DFT results

MgZn$_{2}$Te$_{3}$ (space group Cc, no. 9), N-on-Te substitution, site 4a at 0.37 0.41 0.11 by r2SCAN+rVV10 with HSE06 band edges => (−1/0) acceptor level above the valence band 0.08 eV, (−1/0) acceptor level below the conduction band 2.51 eV
YTe$_{2}$(100) (space group P4/nmm, no. 129), top layer a half-occupied layer of YTe$_{2}$, then YTe$_{2}$ by r2SCAN+rVV10 => scalar surface stress ½ Tr f (positive if tensile) 0.8 N/m
BiInS3 (space group Pnma), In on Bi's site by r2SCAN+rVV10 with HSE06 band edges (remark: further charges may be stable) => N$_{unpaired}$ (q = +2) 0.00, N$_{unpaired}$ (q = 0) 0.00, N$_{unpaired}$ (q = -1) 1, N$_{unpaired}$ (q = -2) 0.00
CuAu-I-type Ga$_{2}$SbAs, Mg-on-Ga substitution, in the growth that favours it most by r2SCAN+rVV10 with HSE06 band edges (remark: further charges may be stable) => formation energy in the -1 charge state with the Fermi level at the valence band maximum 0.88 eV
olivine-type Ca$_{2}$SiSe$_{4}$, F-on-Se substitution, site 4c at 0.41 0.25 0.25, in the growth that favours it most by r2SCAN+rVV10 with HSE06 band edges (remark: further charges may be stable) => ΔH$_{f}$ (E$_{F}$ = E$_{VBM}$ + E$_{g}$/2) 1.58 eV
Mn$_{13}$Si$_{3}$(001) (space group P4mm, no. 99), top layer 4 Mn, then Mn$_{2}$Si by r²SCAN => vacuum work function 4.1 eV
La3NiIr2Zn3 (space group P-62m), (10-10) surface, ending in half a plane of Zn over LaNiZn by r²SCAN => vacuum work function 3.1 eV
NiTeSe$_{4}$ (space group C2/m, no. 12) by r2SCAN+rVV10 => net magnetization 0.0 μB per atom